Computed values

At the r2SCAN on HSE06 geometries level, substitutional Ti on the Al site adjacent to substitutional Si on the Al site in AlN (charge 0, spin 1, about C1 symmetry, nucleus: Al with 4 N at 1.84 to 1.90 Å, 3.16 Å from the atom with the most spin) shows a ²⁷Al nuclear quadrupole coupling constant (NQCC) of -3.47 MHz and an integrated spin magnetization in the atom's Voronoi volume of 0.009 electrons.
According to PBEsol on HSE06 geometries, Ca on Al's site in alpha-Al2O3 (R-3c) (charge +1, spin 1, about C1 symmetry, nucleus: Al with 6 O at 1.80 to 2.12 Å, 2.12 Å from the atom with the most spin) has a ²⁷Al nuclear quadrupole coupling constant (NQCC) of -6.83 MHz and an integrated spin magnetization in the atom's Voronoi volume of -0.002 electrons.